| formula | symmetry | case | theory | remark | static dielectric constant | measured |
|---|---|---|---|---|---|---|
| InPS4 | I-4 | +1% biaxial strain in the (001) plane | DFT (PBE) | - | 9.0 | - |
| YbO | Fm-3m | - | DFT (PBE) | - | 17.6 | - |
| HfZr2TiO8 | Cmmm | -1% biaxial strain in the (001) plane | DFT (PBE) | - | 90.2 | - |
| monoclinic KO3Cl | P2_1/m | +2.25% shear strain between [100] and [010] | r²SCAN+D4 | - | 4.4 | unstrained KO3Cl (P21/m): static permittivity 5.1 (293 K) |
| vacancy-ordered double perovskite Cs2SnCl6 | Fm-3m | - | DFT (PBE) | - | 6.9 | - |
| GaP | R-3m | -2.4% biaxial strain in the (10-10) plane, other dimensions held | DFT (PBE) | doubtful | 13.4 | unstrained GaP (zincblende, F-43m): static permittivity 11.1 (300 K) |
| CsCl-type CsI | Pm-3m | -1.2% biaxial strain in the (110) plane | DFT (PBE) | - | 8.8 | unstrained CsI (Pm-3m): static permittivity 6.31 |
| Sr2MgWO6 | I4/m | - | DFT (PBE) | - | 23.3 | - |
| AlN | - | +1% uniaxial strain along [1-100] | DFT (PBEsol) | - | 8.7 | unstrained AlN (P63mc): static permittivity 8.8 (at 10 GHz) |
| SnSSe | P6_3mc | -0.8% biaxial strain in the (0001) plane | PBE+D3(BJ) | doubtful | 17.7 | - |
| fluorite-type BaCl2 | - | -1.5% uniaxial strain along [001] | DFT (PBE) | - | 8.2 | unstrained BaCl2 (Pnma): static permittivity 9.81 (298 K) |
| CaH12O6Br2 | P321 | -0.5% uniaxial strain along [0001] | DFT (PBEsol) | - | 7.9 | - |
| CaS | P63/mmc | - | revPBE+D3(BJ) | - | 7.5 | CaS (Fm-3m): static permittivity 9.3 |
| rosiaite-type SrSb2O6 | - | -3.6% biaxial strain in the (0001) plane, other dimensions held | DFT (PBE) | - | 8.6 | - |
| MgZn3O4 | P3m1 | +1% biaxial strain in the (0001) plane | DFT (PBEsol) | doubtful | 9.0 | - |
| SnSi3C4 | P-43m | -1.6% uniaxial strain along [111] | DFT-LDA | - | 11.4 | - |
| Sr3CdF8 | Pm-3m | - | DFT (PBE) | - | 8.6 | - |
| Na2SiO3 | Cmc2_1 | +2% biaxial strain in the (010) plane | DFT (PBEsol) | - | 5.9 | - |
| ZrCoBi | F-43m | - | DFT (PBEsol) | - | 29.2 | - |
| MgTe3 | P-42_1m | - | r2SCAN meta-GGA | doubtful | 18.4 | - |
| KH2N | P42/ncm | - | PBE+D3(BJ) | - | 10.4 | - |
| ScInO3 | P6_3/mmc | - | DFT (PBEsol) | - | 16.2 | - |
| SnGe2SiO8 | P2/m | -1% biaxial strain in the (001) plane | DFT (PBEsol) | - | 13.0 | - |
| InVO4 | I4_1/amd | on the lattice of LuVO4 | DFT (PBEsol) | - | 17.5 | - |